DFT results

MACE-MPA-0 (machine-learned potential) predicts that ZrSiC$_2$ in P6$_3$mc has a G$_H$ of 34.42 GPa, a Hill-averaged Young's modulus of 95.76 GPa, an elastic stiffness coefficient c$_{11}$ of 202.8 GPa, an elastic stiffness coefficient c$_{12}$ of 119.8 GPa, an elastic stiffness coefficient c$_{13}$ of 113.5 GPa and an elastic stiffness coefficient c$_{33}$ of 221.1 GPa.
HSEsol predicts that a free-standing 2D crystal of CuAlTe$_2$ has a calculated direct gap E$_g$,dir of 1.996 eV.
GGA-PBEsol predicts that Nb$_4$CN$_3$ in Amm2 (P$\bar{6}$m2 ordering) (remark: doubtful: it includes the strain energy of another functional's geometry) has a relative energy E$_{rel}$ (reference: Cmm2 ordering) of -0.936 meV atom⁻¹.
GGA-PBE gives Hf2ZrNbO8 in Pmm2 (+2% biaxial strain in the (001) plane, other dimensions held) a calculated energy gap of 0.00 eV.
MACE-MPA-0 (machine-learned potential) gives wurtzite AlAs in P63mc (on the lattice of GaAs) a G$_H$ of 34.55 GPa, a Hill-averaged Young's modulus of 90.93 GPa, an elastic stiffness coefficient c$_{11}$ of 129.7 GPa, an elastic stiffness coefficient c$_{12}$ of 62.71 GPa, an elastic stiffness coefficient c$_{13}$ of 50.01 GPa and an elastic stiffness coefficient c$_{33}$ of 156.2 GPa. In the lab, unstrained AlAs (F-43m) shows a shear modulus of 42.4 GPa and a Young's modulus of 116 GPa.
PET-OMat-S+D3(BJ) (machine-learned potential) gives InGa3Al2N6 in Cm (+2% biaxial strain in the (001) plane) an E$_{strained}$ − E$_{unstrained}$ of 9.228 meV atom⁻¹ and an average of the two in-plane principal stresses (tension taken as positive) of 6.096 GPa.
GGA-PBE gives cubic BaTiO$_3$ ((001) in-plane biaxial strain of +2.4%) an E$_{strained}$ − E$_{unstrained}$ of 13.36 meV atom⁻¹ and an average of the two in-plane principal stresses (tension taken as positive) of 6.558 GPa.
GGA-PBE gives SnO$_2$ in I$\bar{4}$ a calculated density of 3.428 g/cm3, an average nearest-neighbor distance of 1.959 Å, a lattice constant a of 10.05 Å, a unit-cell edge length c of 5.786 Å and an average distance from the Sn site to its 4 nearest neighbors of 1.961 Å. When SnO2 (cassiterite, P42/mnm) is measured, the density is 6.99 g/cm³ (gem-quality mineral).
PET-OMat-S (machine-learned potential) predicts that Ta2MoCN2 in P-6m2 has an elastic stiffness coefficient c$_{44}$ of 167.7 GPa, a Voigt-Reuss-Hill Poisson ratio ν$_{VRH}$ of 0.261, a longitudinal wave speed c$_L$ in a polycrystal of 6.741 km/s, a transverse acoustic velocity v$_T$ in polycrystalline form of 3.833 km/s and a Debye temperature (elastic) of 573.0 K.
GGA-PBEsol predicts that LaLuO$_3$ in Pnma (+3% uniaxial deformation along [001], cell otherwise fixed) has an average nearest-neighbor distance of 2.254 Å, a shortest Lu nearest-neighbour distance of 2.219 Å and a maximum first-shell bond length around lutetium of 2.234 Å.
MACE-MPA-0 (machine-learned potential) predicts that Ni$_4$Bi$_3$Sb in P$\bar{3}$m1 (ordered, space group P$\bar{3}$m1, 50% unlike pairs) has a G$_H$ of 45.58 GPa, a Hill-averaged Young's modulus of 117.3 GPa, a maximum phonon frequency at Γ (simulation cell) of 208.5 cm^-1, a relative energy E$_{rel}$ (reference: P$\bar{6}$m2 ordering) of 0.061 meV atom⁻¹, a Voigt-Reuss-Hill Poisson ratio ν$_{VRH}$ of 0.286 and a longitudinal wave speed c$_L$ in a polycrystal of 3.808 km/s.
GGA-PBE gives InFeO$_3$ in R$\bar{3}$ a ΔE$_f$ of -1.35 eV per atom.
vdW-DF-C09 predicts that SnSi2O6 in C2 has a calculated direct gap E$_g$,dir of 3.167 eV.
GGA-PBEsol gives In$_3$AlGa$_2$As$_6$ in P31m a calculated density of 5.233 g/cm3, an average nearest-neighbor distance of 2.501 Å, a lattice constant a of 7.172 Å, a unit-cell edge length c of 6.841 Å and an average distance from the As site to its 4 nearest neighbors of 2.547 Å.
WC predicts that Ti$_4$AlGeC$_2$ in P$\bar{6}$m2 has a DOS within ~0.2 eV of E$_F$ of 0.380 states/eV per atom.
PBE+D3 gives Al$_5$NP$_4$ in Imm2 (-0.8% [010] uniaxial strain) an atomic volume of 18.2 A^3/atom.
GGA-PBE predicts that TiPdAlAs in Pmn2$_1$ (+1.6% uniaxial deformation along [010], cell otherwise fixed) has a calculated energy gap of 0.00 eV.
GGA-PBE predicts that In2AlAs3 in P3m1 (remark: doubtful) has an elastic stiffness coefficient c$_{44}$ of 24.47 GPa, a Voigt-Reuss-Hill Poisson ratio ν$_{VRH}$ of 0.285, a theoretical Vickers hardness (H$_v$, empirical model) of 3.745 GPa, a longitudinal wave speed c$_L$ in a polycrystal of 4.126 km/s, a transverse acoustic velocity v$_T$ in polycrystalline form of 2.261 km/s and a Debye temperature (elastic) of 248.8 K.
GGA-PBEsol predicts that ideal beta-cristobalite GeO$_2$ in Fd$\bar{3}$m (+2% equibiaxial strain in (110), other strain components zero) has an average nearest-neighbor distance of 1.758 Å, a shortest Ge nearest-neighbour distance of 1.755 Å and a maximum first-shell bond length around germanium of 1.762 Å.
PET-MAD-S 1.6 (machine-learned potential) predicts that GaAlNAs in P3m1 has a ΔE$_f$ of -0.46 eV per atom.
GGA-PBEsol predicts that MgSiSb2 in R-3m has a ΔE$_f$ of 0.03 eV per atom.
GGA-PBE gives GaTaC$_2$ in P6$_3$mc (remark: without LO-TO splitting) a highest Γ-point phonon frequency of 793 cm^-1.
GGA-PBE gives CaMgCo$_2$Al$_8$ in Cmmm ((001) in-plane biaxial strain of +1%) a lattice constant a of 8.023 Å, a unit cell dimension b of 14.35 Å, a unit-cell edge length c of 3.755 Å, a calculated density of 3.059 g/cm3, an average nearest-neighbor distance of 2.533 Å and a shortest Co nearest-neighbour distance of 2.297 Å.
WC gives Cs2SnI6 in Fm-3m (-2% uniaxial strain along [111]) (remark: without LO-TO splitting) a highest Γ-point phonon frequency of 165 cm^-1.